| crystal | space group | case | method | d(Cu–Zn) for the 2nd closest Zn atom [Å] | bond-stretching force constant between copper and its 2nd closest zinc atom [eV/Å²] |
|---|---|---|---|---|---|
| wurtzite ZnO | P63mc | interstitial Cu, charge +1 | DFT (PBEsol) | 2.40 | 4.3 |